{"compound": "Li2N2Sn", "space_group": "No. 164", "method": "TASK", "calculated TASK lowest direct band gap minus fundamental band gap [eV]": 0.22}
{"compound": "Cu2B2Se3S", "space_group": "C2", "method": "TASK", "calculated TASK lowest direct band gap minus fundamental band gap [eV]": 0.00}
{"compound": "ordered Mg0.25Cd0.75Se", "space_group": "No. 121", "method": "TASK", "calculated TASK lowest direct band gap minus fundamental band gap [eV]": 0.00}
{"compound": "I-Cu2Se4W", "method": "TASK", "calculated TASK lowest direct band gap minus fundamental band gap [eV]": 0.15}
{"compound": "BaIBr", "space_group": "Pnma", "method": "TASK", "calculated TASK lowest direct band gap minus fundamental band gap [eV]": 0.00}
{"compound": "Cd4ZnSe5", "space_group": "R3m", "method": "TASK", "calculated TASK lowest direct band gap minus fundamental band gap [eV]": 0.00}
{"compound": "AgBCd2S4", "space_group": "No. 31", "method": "TASK", "calculated TASK lowest direct band gap minus fundamental band gap [eV]": 0.01}
{"compound": "AsO4Tb", "space_group": "No. 141", "method": "TASK", "remark": "4f levels left out", "calculated TASK lowest direct band gap minus fundamental band gap [eV]": 0.00}
{"compound": "wurtzite-derived GeMgN2", "method": "TASK", "calculated TASK lowest direct band gap minus fundamental band gap [eV]": 0.00}
{"compound": "As2Ba2Cd", "space_group": "No. 36", "method": "TASK", "calculated TASK lowest direct band gap minus fundamental band gap [eV]": 0.00}
{"compound": "O8Ta2Zn3", "space_group": "No. 15", "method": "TASK", "calculated TASK lowest direct band gap minus fundamental band gap [eV]": 0.03}
{"compound": "ordered Mg0.25Zn0.75S", "space_group": "No. 215", "method": "TASK", "calculated TASK lowest direct band gap minus fundamental band gap [eV]": 0.00}